| formula | symmetry | method | remark | mixing energy relative to Al<sub>2</sub>PAs and Ga<sub>2</sub>PAs in the R3m structure [meV atom⁻¹] |
|---|---|---|---|---|
| ordered Al<sub>0.5</sub>Ga<sub>0.5</sub>P<sub>0.5</sub>As<sub>0.5</sub> | R3m | DFT-PBE | doubtful: the cell and its end members may not have kept one structure | 10.22 |
| ordered Al<sub>0.25</sub>Ga<sub>0.75</sub>P<sub>0.5</sub>As<sub>0.5</sub> | R3m | PET-OMat-S (machine-learned potential) | doubtful: the cell and its end members may not have kept one structure | 4.251 |